Simulation summary

rock-salt BaS (Fm-3m) by a search for surface states (r2SCAN+rVV10) => semilocal-DFT surface bandgap 2.32 eV
Ag8Hg4Ge3NbTe8S8 (C2) by r2SCAN+rVV10 => compression modulus 39 GPa
Sc4Te4Se(31-2) surface (C2/m) by r2SCAN => work function 3.79 eV
Sc7Sb2Te2 (Imm2) by r2SCAN+rVV10 => formation energy from the elements -0.94 eV atom⁻¹
CeTa2Ru3 intermetallic (P4/mmm) by r2SCAN => formation energy from the elements -0.45 eV atom⁻¹
erbium iron germanide ErFe3Ge2 (P6_3/mmc), (0001) slab by r2SCAN => ΔE_H* (r2SCAN) -1.02 eV, ΔE_N* (r2SCAN) -2.50 eV, E_ads(H) − E_ads(N) (r2SCAN) 1.47 eV
Sr2Ru3O8 (C2/m) by r2SCAN (on a learned potential's structures, which DFT didn't relax again where its forces were small, with any size correction from that potential's own relaxations) => diffusion barrier of interstitial copper along the most favourable path 0.947 eV
barium indium nitride Ba3InN (C2/m) by r2SCAN => density 4.95 g/cm3, decomposition energy (negative if stable) -10 meV/atom, E_coh 3.26 eV atom⁻¹, density of states at the Fermi energy 0.43 per eV per atom
palladium aluminum silicide Pd5Al2Si (Pbam), F interstitial by r2SCAN => E_bind (single F interstitial) 1.20 eV, volume change on inserting one F atom 17.3 Å3, total magnetic moment of the cell with one extra F atom relative to the pristine cell 0.00 μB
Li3SbS4 (Pmn21), (010) surface, atoms: as cut by r2SCAN+rVV10 => ionization energy (IE) calculated with a semilocal XC functional 6.01 eV, semilocal EA 3.39 eV
Sr3BO3As (P6_3/mmc) by r2SCAN => formation energy from the elements -2.60 eV atom⁻¹
indium aluminum arsenide In3AlAs4 (P-43m) by r2SCAN+rVV10 => formation energy from the elements -0.41 eV atom⁻¹
SbAs3Te6 (P2_1/m), C interstitial by the study of a defect (r2SCAN+rVV10, against HSE06's band edges) => defect formation energy E_f (E_F at midgap, most favorable chemical potentials) 3.37 eV, interstitial E_f at E_F = E_g/2 (elemental chemical potential) 3.37 eV
GeMo31S64 (P-6m2) by r2SCAN+rVV10 => mean atomic volume 18.1 A^3/atom
Ag2CdGeSeS3 (Cm), (010) surface by the study of adsorption in HSE06 (starting from r2SCAN's structures) => adsorption energy E_ads of CO calculated with the HSE06 hybrid functional -0.23 eV
strontium tungsten nitride Sr3WN4 (Pmn2_1), neutral N-site vacancy by r2SCAN => net magnetic moment of the vacancy supercell relative to the pristine supercell 1 μB
Nb2FeCo3 intermetallic (P6_3/mmc), (10-12) slab by r2SCAN => surface energy per unit area 2.75 J/m²
Cu2GeSeS2 (Cc) by r2SCAN+rVV10 => modulus of elasticity in shear 34 GPa, Young's modulus 90 GPa
HgAg2SiO4 (Pmn2_1) by r2SCAN => r2SCAN high-frequency relative permittivity 5.30
strontium yttrium aluminum oxide Sr6Y2Al4O15 (C2) by r2SCAN => flatness of the Wulff polyhedron 1.136, ⟨γ⟩_Wulff 1.27 J/m²
yttrium zirconium niobium oxide Y5ZrNbO12 (P1) by r2SCAN => formation energy from the elements -3.74 eV atom⁻¹
rock-salt zirconium monoboride (Fm-3m) by r2SCAN => density 5.72 g/cm3, E_coh 6.38 eV atom⁻¹, density of states at the Fermi energy 0.552 per eV per atom; vs measured: density 6.5 g/cm³ (NaCl type)
actinium gold germanide AcAu3Ge (I4mm) by r2SCAN => density 13.07 g/cm3, decomposition energy (negative if stable) 2 meV/atom, E_coh 4.18 eV atom⁻¹, density of states at the Fermi energy 0.45 per eV per atom
barium bismuth oxide Ba4Bi2O (I4mm), (110) slab by the study of adsorption in HSE06 (starting from r2SCAN+rVV10's structures) (remark: at this coverage) => DFT-HSE06 adsorption energy of atomic hydrogen 0.45 eV